DFT results

| Compound | Symmetry | Case | Theory | Remark | Electron effective mass [m_0] | experiment |
|---|---|---|---|---|---|---|
| 9R-zinc monosulfide | - | - | HSE | - | 0.20 | ZnS (hexagonal (C6v)): electron mass 0.28 m_e (single crystal) |
| Al1 In1 O6 W1 | P-31c | - | r²SCAN+rVV10 | - | 1.05 | - |
| Na2 O4 Rb1 V1 | I-42m | - | SCAN+rVV10 | - | 2.27 | - |
| Cs2 F1 Nb1 O3 | I4mm | fixed Rb2NbO3F cell | r²SCAN | doubtful | 0.46 | - |
| Nb1 O8 Sc2 V1 | I-4m2 | - | r²SCAN | - | 1.31 | - |
| magnesium hexafluorostannate | P312 | - | WC | - | 0.62 | - |
| zincblende magnesium selenide | - | - | GGA-PBEsol | - | 0.18 | - |
| ordered In0.2Sc0.8N | R-3m | - | GGA-PBEsol | - | 0.36 | - |
| C8H16N2O8S2 | P-1 | -1.5% uniaxial strain along [001] | HSE06+D3 | doubtful | 3.77 | - |
| C12H16NiO2S8 | P-1 | - | TM | doubtful | 2.70 | - |
| Ag2 K1 Se2 Tl1 | P-3m1 | - | r²SCAN | - | 0.08 | - |
| Al2 Au1 Li1 Se4 | I-42m | - | DFT-LDA | - | 0.17 | - |
| Ga1 In3 P3 Sb1 | Cm | - | LAK | doubtful: the gap is so narrow that the bands may be inverted | 0.09 | - |
| C10H14O4Pt | P-1 | P = 3 GPa | HSE | - | 1.71 | - |
| Ga2 Se2 Te1 | I41md | (100) biaxial strain, ε = +1% | r²SCAN | doubtful | 0.42 | - |
| As5 B6 Sb1 | Cm | (001) biaxial strain, ε_∥ = +2%, ε_⊥ = 0 | SCAN+rVV10 | - | 0.29 | - |